Calculated properties

At the DFT-PBEsol level, Pt2Si (P-62m) (+3% shear strain between [1-100] and [11-20]) shows a near-Fermi-level density of states (DOS, window half-width ≈ 0.2 eV) of 0.202 states/eV per atom, a strain energy of 0.989 meV atom⁻¹ and a shearing stress (τ) of 0.718 GPa.
According to SevenNet-0 (machine-learned potential), GeO4Zr (Cmmm) has a Voigt–Reuss–Hill shear modulus of 96.62 GPa, an isotropic Young's modulus in the Voigt–Reuss–Hill (VRH) scheme of 248.9 GPa, a Poisson's ratio (Voigt–Reuss–Hill average) of 0.288, a polycrystalline longitudinal sound velocity of 7.695 km s⁻¹, a speed of sound (shear waves, polycrystal) of 4.197 km s⁻¹ and a θD from the mean sound velocity of 617.5 K.
According to DFT-r2SCAN, CoRu4Zr5 (P4/mmm) (remark: doubtful) has a near-Fermi-level density of states (DOS, window half-width ≈ 0.2 eV) of 0.423 states/eV per atom.
According to DFT-r2SCAN, HfO6V3 (R-3) has a V/N of 11.9 Å³ per atom.
At the DFT-PBEsol level, greenockite (CdS) (-2% (10-10) biaxial strain) (remark: doubtful) shows a static dielectric constant κ of 9.4. Experiment gives unstrained CdS (P63mc) a static permittivity of 9.1.
At the rVV10 level, CHBr3 (P6_3) (pressurized to 8 GPa) shows a V/N of 17.8 Å³ per atom.
According to PET-OMat-S (machine-learned potential), Sr2Cu2Cr2TeS5 (Pm) (on the lattice of Ba2Cu2Cr2TeS5) has a Voigt–Reuss–Hill shear modulus of 21.31 GPa, an isotropic Young's modulus in the Voigt–Reuss–Hill (VRH) scheme of 53.95 GPa, a Poisson's ratio (Voigt–Reuss–Hill average) of 0.266, a polycrystalline longitudinal sound velocity of 3.936 km s⁻¹, a speed of sound (shear waves, polycrystal) of 2.223 km s⁻¹ and a θD from the mean sound velocity of 261.6 K.
According to rev-vdW-DF2, GaIn5Se6 (Cm) (+2% (001) biaxial strain) has a strain energy of 5.053 meV atom⁻¹ and a ⟨σ∥⟩ (tension positive) of 1.378 GPa.
According to DFT-r2SCAN, CrMo4Ni (P3m1) (remark: doubtful: the run may have ended in a false, metastable or unconverged electronic or spin state) has a net magnetic moment μ of 0.00 μB/atom.
At the PET-MAD-S 1.6 (machine-learned potential) level, Rh8Ge (I4/mmm) (remark: without LO-TO splitting) shows a top zone-centre optical mode of 221 cm⁻¹.
According to DFT-PBEsol, Cd2MgSSe2 (P-3m1) has a speed of sound (shear waves, polycrystal) of 2.535 km s⁻¹ and a θD from the mean sound velocity of 305.8 K.
According to vdW-DF2, Al5As2N3 (C2) (remark: doubtful) has a directional harmonic mean hole mass ⟨1/mh*⟩⁻¹ of 1.536 m0.
According to GW (G0W0@PBE), high quartz (O2Si) has a calculated E_gap of 8.74 eV. Experiment gives O2Si (phase not stated) a band gap of 9.0 eV (indirect).
At the DFT-r2SCAN level, Cd2STe (R3m) shows a V/N of 30.1 Å³ per atom.
At the rSCAN level, WTiSi2C4 (P3m1) (P3m1 order with 10% unlike pairs) (remark: doubtful: it includes the strain energy of another functional's geometry) shows an energy measured from that of the P3m1 ordering with an unlike-pair fraction of 20% of 5.403 meV atom⁻¹.
According to MS2, TiWMn4 (F-43m) has a V/N of 12.0 Å³ per atom.